When BaCa2Cu (Cmcm, no. 63) is calculated with r2SCAN, the permittivity at 633 nm (ε1) is -7.8 and the permittivity at 633 nm (ε2) is 7.6. When Sc3HfGeSi7 (Pmm2, no. 25) is calculated with r2SCAN, the bulk modulus is 101 GPa. We ran r2SCAN on La2Ir4Ga3Ge (P-4m2) and found that its states at the Fermi level is 0.53 per eV per atom. When distrontium cuprate (Immm, no. 71) is calculated with r2SCAN, the mean field temperature is 467 K, the Curie Weiss temperature is -345 K, the magnon bandwidth is 498 meV and the fastest magnon speed is 290 km/s. When Ag2GeTe3 (Cmc21, no. 36) is calculated with r2SCAN+rVV10, the elastic constant (C11) is 65.1 GPa, the elastic constant (C12) is 38.4 GPa, the elastic constant (C13) is 33.0 GPa, the elastic constant (C22) is 65.7 GPa, the elastic constant (C23) is 32.5 GPa and the elastic constant (C33) is 76.9 GPa. When BaTaSe3 (P63/mmc, no. 194) is calculated with r2SCAN+rVV10, the interband ε2 (0.5 eV) is 13, the interband ε2 (0.75 eV) is 7.3, the interband ε2 (1 eV) is 4.1, the interband ε2 (1.25 eV) is 2.8, the interband ε2 (1.5 eV) is 3.3 and the interband ε2 (2 eV) is 7.8. When Sr3InRhO6 (R-3c, no. 167) is calculated with r2SCAN, the field gradient Vzz (Sr) is 4.38 ×10²¹ V/m², the field gradient's asymmetry (Sr) is 0.03, the quadrupole coupling size (Sr) is 32.3 MHz, the highest NQR line (Sr) is 5.38 MHz, the field gradient Vzz (In) is -9.02 ×10²¹ V/m² and the field gradient's asymmetry (In) is 0.00. When RbNp(PO4)2 (P-3) is calculated with r2SCAN, the distance to the next valence band of its spin is 0.25 eV and the distance to the valence top of the other spin is 0.71 eV.